Calculated properties

r²SCAN predicts that an In atom (bonded to 5 O; 3.83 Å from the defect) at interstitial H (charge +1; as a hydroxyl; nearest metals Ga at 2.5 Å, Ga at 2.6 Å, In at 2.6 Å, Ga at 2.9 Å and Zn at 3.1 Å) in InGaZnO4 (amorphous) (remark: such values missed their lab check, which had only other elements; a learned potential made the glass) has a quadrupole coupling C_Q of ¹¹⁵In of 209 MHz and a field-gradient asymmetry η of 0.89.